First-principles data

MACE-MPA-0 (machine-learned potential) predicts that Mn₄GaAl₅ (C2/m, no. 12) has a Hill shear modulus of 62.94 GPa, a polycrystalline Young's modulus (Hill) of 154.3 GPa, a Poisson's ratio (Voigt–Reuss–Hill average) of 0.226, a longitudinal sound speed in the polycrystalline material of 6.107 km/s, a transverse sound velocity vt of the polycrystalline aggregate of 3.635 km/s and an elastic-constant Debye temperature TD of 488.1 K.